DFT results

At the HSE06 level, Zr$_3$GeC$_2$ (P6$_3$/mmc, No. 194) shows a computed VBM–CBM gap of 0.00 eV.

According to r2SCAN, Ru$_2$BeSi (Fm$\bar{3}$m, No. 225) has a ΔH$_f$ of -0.56 eV atom⁻¹.

According to r2SCAN+rVV10, Sc$_2$RuRh (Fm$\bar{3}$m, No. 225) has an atomic volume of 16.2 Å³ per atom.

According to PBEsol, Sc2S (P4/nmm) has a net spin moment of 0.00 μB per atom.

According to r2SCAN, BaIn$_2$Ge$_2$ (P$\bar{3}$m1, No. 164) has a net spin moment of 0.00 μB per atom.

At the r2SCAN level, Dy$_2$SbSe (Pmmn, No. 59) (remark: 4f levels left out) shows a computed VBM–CBM gap of 0.00 eV.

At the r2SCAN level, the (10$\bar{1}$2) Sr$_7$Ag$_3$ surface (P6$_3$mc, No. 186) shows a surface energy σ of 0.46 J/m2.

According to r2SCAN, ZrCuGa (P6$_3$/mmc, No. 194) has a ΔH$_f$ of -0.49 eV atom⁻¹.

According to r2SCAN, ZrFe6Sn6 (P6/mmm) has a theoretical density of 8.50 g/cm3, a signed distance to the hull of all other phases (positive above) of 59 meV atom⁻¹, an E$_{coh}$ of 4.14 eV atom⁻¹ and a DOS at the Fermi level of 0.23 per eV per atom.

According to r2SCAN, the (107) surface of Sr2Pd3Sb3 (Immm) has a surface energy σ of 0.75 J/m2.

At the HSE06 level, Ba$_3$Ga$_3$N$_5$ (C2/c, No. 15) shows a computed VBM–CBM gap of 2.60 eV.

At the r2SCAN level, the (010) ScInSn surface (Cmcm, No. 63) (remark: on the ScSn side of (010), with the saddle 0.62 eV below the gas) shows a dissociative adsorption barrier of gas-phase CO$_2$ (r2SCAN) of 0.00 eV.